We ran DFT (PBE) on SnRu2TeS2 (Pc) and found that its E_form is -0.4 eV atom⁻¹.
When CuAuI4 (C2/c) is calculated with r2SCAN+rVV10, the magnetization M is 0.0 μB/atom.